DFT results

crystal  case  functional  remark  substitutional N energy relative to the most stable N site there [eV]  interstitial N energy relative to the most stable N site there [eV]
N diffusion along the Σ7 (21-30)[0001] symmetric tilt grain boundary in hcp Ru  -  r²SCAN  this method missed its lab check  0.79  0.00
N diffusion along the coincidence interface of Mo(110) with Ti-terminated TiN(111)  matched at 14:13 surface cells, rotated by 0.8°, TiN strained by 0.2% and -2.7%  RPBE  the same calculation in r2SCAN missed its lab check; an idealized interface  2.44  0.00